Calculated properties

DFT-PBE run on KAlSeS [Pna21, no. 33] finished: net magnetic moment μ = 0.0 μB per atom